Q: What does r²SCAN+rVV10 give for a short-circuited Rh(110)/ZrO2(001)/Rh(110) capacitor with a monoclinic (P21/c) film (8 cation planes thick, clamped to the polar phase's lattice, twofold axis a along the polar phase's long axis, fcc Rh strained to fit the film, abrupt single-domain model, planes counted from an interface, mean of both sides) (remark: not checked against measurements)?
A: The density of states at the Fermi level in cation plane 1 is 0.0645 per eV per cation, the density of states at the Fermi level in cation plane 2 is 0.00325 per eV per cation, the density of states at the Fermi level in cation plane 3 is 0.00019 per eV per cation and the density of states at the Fermi level in cation plane 4 is 9e-06 per eV per cation.

Q: What does r²SCAN+rVV10 give for a zero-bias MIM junction of FE Hf0.5Zr0.5O2(001) (Pca2_1) with Mo(110) on both sides (8 cation planes thick, ordered alloy, bcc Mo strained to fit the film, abrupt single-domain model, polarization counted from cubic fluorite, polarized from bottom to top, with one O vacancy between cation planes 7 and 8 from the bottom, on a site that is threefold in the bulk, one per 79 Å², neutral cell, planes counted from the interface that the polarization points away from) (remark: not checked against measurements)?
A: The density of states at the Fermi level in cation plane 1 is 0.096 per eV per cation, the density of states at the Fermi level in cation plane 2 is 0.0059 per eV per cation, the density of states at the Fermi level in cation plane 3 is 0.00032 per eV per cation, the density of states at the Fermi level in cation plane 4 is 4.2e-05 per eV per cation, the density of states at the Fermi level in cation plane 5 is 0.00026 per eV per cation and the density of states at the Fermi level in cation plane 6 is 0.0056 per eV per cation.

Q: What does r²SCAN+rVV10 give for a wurtzite-phase Al0.67Sc0.33N(0001) layer between two molybdenum (110) contacts held at the same potential (8 cation planes thick, ordered alloy with zigzag chains of the rarer cation, bcc Mo strained to fit the film, single domain, with 1/3 F added for each outermost cation at its top interface, polarized away from the top interface, planes counted from the interface that the polarization points away from) (remark: not checked against measurements; an interface reacted)?
A: The density of states at the Fermi level in cation plane 1 is 0.045 per eV per cation, the density of states at the Fermi level in cation plane 2 is 0.0025 per eV per cation, the density of states at the Fermi level in cation plane 3 is 0.00044 per eV per cation, the density of states at the Fermi level in cation plane 4 is 7.4e-05 per eV per cation, the density of states at the Fermi level in cation plane 5 is 0.00026 per eV per cation and the density of states at the Fermi level in cation plane 6 is 0.0013 per eV per cation.

Task: estimate the r²SCAN+rVV10 result for a shorted capacitor of wurtzite Al0.67Sc0.33N (0001) between Ru(0001) electrodes (8 cation planes thick, ordered alloy with zigzag chains of the rarer cation, hcp Ru strained to fit the film, abrupt single-domain model, with 1/3 N added for each outermost cation at its top interface, polarized toward the top interface, planes counted from the interface that the polarization points away from) (remark: not checked against measurements).
Answer: density of states at the Fermi level in cation plane 1 0.025 per eV per cation, density of states at the Fermi level in cation plane 2 0.0026 per eV per cation, density of states at the Fermi level in cation plane 3 0.00032 per eV per cation, density of states at the Fermi level in cation plane 4 5.6e-05 per eV per cation, density of states at the Fermi level in cation plane 5 0.00011 per eV per cation and density of states at the Fermi level in cation plane 6 0.00056 per eV per cation

Task: estimate the r²SCAN+rVV10 result for a short-circuited bottom SrRuO3(001) (SrO-terminated) / tetragonal P4mm PbTiO3(001) / top SrMoO3(001) (SrO-terminated) capacitor (17 cation planes thick, ending in TiO2, cubic perovskite SrRuO3 and cubic perovskite SrMoO3 strained to fit the film, abrupt single-domain model, polarized away from the top interface, planes counted from the interface that the polarization points away from) (remark: not checked against measurements).
Answer: density of states at the Fermi level in cation plane 1 0.0095 per eV per cation, density of states at the Fermi level in cation plane 2 0.00054 per eV per cation, density of states at the Fermi level in cation plane 3 0.00019 per eV per cation, density of states at the Fermi level in cation plane 4 1.8e-05 per eV per cation, density of states at the Fermi level in cation plane 5 7.9e-06 per eV per cation and density of states at the Fermi level in cation plane 6 3.2e-06 per eV per cation

Q: What does r²SCAN+rVV10 give for a shorted capacitor of polar (Pca21) Hf0.5Zr0.5O2 (001) between Ti-ended TiC(111) electrodes (8 cation planes thick, ordered alloy, rock-salt TiC strained to fit the film, abrupt single-domain model, polarization counted from cubic fluorite, polarized from bottom to top, with one O moved from the film's outermost layer into the electrode at the bottom interface, one per 79 Å², neutral cell, planes counted from the interface that the polarization points away from) (remark: not checked against measurements; an electrode reconstructed; the defect may be spread over several sites; the film became distorted at an interface)?
A: The density of states at the Fermi level in cation plane 1 is 0.17 per eV per cation, the density of states at the Fermi level in cation plane 2 is 0.012 per eV per cation, the density of states at the Fermi level in cation plane 3 is 0.0014 per eV per cation, the density of states at the Fermi level in cation plane 4 is 0.00032 per eV per cation, the density of states at the Fermi level in cation plane 5 is 0.0013 per eV per cation and the density of states at the Fermi level in cation plane 6 is 0.017 per eV per cation.

Q: What does r²SCAN+rVV10 give for a zero-bias MIM junction of FE Hf0.5Zr0.5O2(111) (Pca2_1) with Ru(0001) on both sides (6 cation planes thick, ordered alloy, hcp Ru strained to fit the film, abrupt single-domain model, polarization counted from cubic fluorite, with Sr in place of all the outermost cations and 1 O removed for each outermost cation at its top interface, polarized away from the top interface, polarity named as it started, planes counted from the interface that the polarization points away from) (remark: not checked against measurements; the film didn't stay uniform, so its phase and any polarization are only the starting ones)?
A: The density of states at the Fermi level in cation plane 1 is 0.035 per eV per cation, the density of states at the Fermi level in cation plane 2 is 0.0016 per eV per cation, the density of states at the Fermi level in cation plane 3 is 7.6e-05 per eV per cation, the density of states at the Fermi level in cation plane 4 is 0.00031 per eV per cation, the density of states at the Fermi level in cation plane 5 is 0.0057 per eV per cation and the density of states at the Fermi level in cation plane 6 is 0.12 per eV per cation.

Q: What does r²SCAN+rVV10 give for a ferroelectric Pca2_1 Hf0.5Zr0.5O2(001) film sandwiched between Ti-terminated TiN(111) electrodes under short-circuit conditions (8 cation planes thick, ordered alloy, rock-salt TiN strained to fit the film, abrupt single-domain model, polarization counted from cubic fluorite, polarized from bottom to top, with one added O atom in the bottom electrode, one per 79 Å², neutral cell, planes counted from the interface that the polarization points away from) (remark: not checked against measurements; an electrode reconstructed; the defect may be spread over several sites; the film became distorted at an interface)?
A: The density of states at the Fermi level in cation plane 1 is 0.20 per eV per cation, the density of states at the Fermi level in cation plane 2 is 0.012 per eV per cation, the density of states at the Fermi level in cation plane 3 is 0.0018 per eV per cation, the density of states at the Fermi level in cation plane 4 is 0.00031 per eV per cation, the density of states at the Fermi level in cation plane 5 is 0.0011 per eV per cation and the density of states at the Fermi level in cation plane 6 is 0.015 per eV per cation.

Q: What does r²SCAN+rVV10 give for a wurtzite-phase Al0.67Sc0.33N(0001) layer between two rhodium (111) contacts held at the same potential (8 cation planes thick, ordered alloy with zigzag chains of the rarer cation, fcc Rh strained to fit the film, abrupt single-domain model, polarized from bottom to top, with one N moved from the film's outermost layer into the electrode at the top interface, one per 83 Å², neutral cell, planes counted from the interface that the polarization points away from) (remark: not checked against measurements)?
A: The density of states at the Fermi level in cation plane 1 is 0.031 per eV per cation, the density of states at the Fermi level in cation plane 2 is 0.0045 per eV per cation, the density of states at the Fermi level in cation plane 3 is 0.00048 per eV per cation, the density of states at the Fermi level in cation plane 4 is 0.00010 per eV per cation, the density of states at the Fermi level in cation plane 5 is 0.00015 per eV per cation and the density of states at the Fermi level in cation plane 6 is 0.00090 per eV per cation.

Q: What does r²SCAN+rVV10 give for a wurtzite-phase Zn0.67Mg0.33O(0001) layer between two gold (111) contacts held at the same potential (8 cation planes thick, ordered alloy with zigzag chains of the rarer cation, fcc Au strained to fit the film, abrupt single-domain model, planes counted from the interface that the polarization points away from) (remark: not checked against measurements; an electrode reconstructed)?
A: The density of states at the Fermi level in cation plane 1 is 0.0068 per eV per cation, the density of states at the Fermi level in cation plane 2 is 0.00079 per eV per cation, the density of states at the Fermi level in cation plane 3 is 5.5e-05 per eV per cation, the density of states at the Fermi level in cation plane 4 is 6e-06 per eV per cation, the density of states at the Fermi level in cation plane 5 is 1.2e-05 per eV per cation and the density of states at the Fermi level in cation plane 6 is 0.00012 per eV per cation.

Q: What does r²SCAN+rVV10 give for a short-circuited Ir(110)/Hf0.5Zr0.5O2(001)/Ir(110) capacitor with a monoclinic (P21/c) film (8 cation planes thick, ordered alloy, clamped to the polar phase's lattice, twofold axis a along the polar phase's long axis, fcc Ir strained to fit the film, abrupt single-domain model, planes counted from an interface, mean of both sides) (remark: not checked against measurements)?
A: The density of states at the Fermi level in cation plane 1 is 0.073 per eV per cation, the density of states at the Fermi level in cation plane 2 is 0.0040 per eV per cation, the density of states at the Fermi level in cation plane 3 is 0.00029 per eV per cation and the density of states at the Fermi level in cation plane 4 is 1.7e-05 per eV per cation.